## monoclinic C3H2N2O3 [P21/c]
HSE06 results
calculated least direct gap: 4.52 eV
calculated band gap with spin-orbit coupling: 4.32 eV

## rhombohedral NiCo6Fe2Y3 [R-3m]
r²SCAN results
bulk modulus: 122 GPa

## orthorhombic FeLaGe2 [Cmmm]
r²SCAN results
field gradient Vzz (La): 3.78 ×10²¹ V/m²
field gradient's asymmetry (La): 0.74
quadrupole coupling size (La): 18.8 MHz
highest NQR line (La): 3.80 MHz
field gradient Vzz (Fe): 6.66 ×10²¹ V/m²
field gradient's asymmetry (Fe): 0.91

## K3NiPd2O6 [C2/m]
r2SCAN+U results
electrons per atom (filled shells, O 2p): 5.0
band centre from the valence band top (filled shells, O 2p): -4.08 eV

## tetragonal Bi2Pt7PdP2 [I4/mmm]
r²SCAN results
reflectance (450 nm): 57 %
reflectance (550 nm): 60 %
reflectance (633 nm): 64 %
reflectance (650 nm): 65 %

## tetragonal RhNb2Zr2 [I4/mmm]
r²SCAN results
shear modulus: 48.6 GPa
Young's modulus: 132 GPa
Poisson ratio: 0.36
density: 8.38 g/cm³
hydrostatic bulk modulus: 153 GPa
universal anisotropy index: 0.10

## Cs2TiP2 [Ibam]
HSE06 results
calculated least direct gap: 0.99 eV
calculated band gap with spin-orbit coupling: 1.00 eV

## monoclinic Pt2Ir4Rh3 [C2/m]
r²SCAN results
mean Bader charge (Rh): 0.15 e
mean Bader charge (Ir): 0.00 e
mean Bader charge (Pt): -0.22 e